Calculated properties

DFT-HSE06 gives a Si vacancy near the interface of SiO2 on 4H-SiC(11-20) (5.3 Å inside the 4H-SiC as measured from interface 2, site with 4 bonds to C) (remark: one site in one model; the defect moves or rebonds away from this site; this method missed its lab check; includes rebonding) a vertical transition level for charge +2 to +1 above the VBM of 4H-SiC of 1.64 eV, a reorganization energy in the final charge state, q = +2 → +1 of 0.38 eV, a vertical transition level for charge +1 to +2 above the VBM of 4H-SiC of 0.88 eV, a reorganization energy in the final charge state, q = +1 → +2 of 0.39 eV and a configuration-coordinate difference ΔQ between the +2 and +1 charge states of 11.5 amu^½ Å.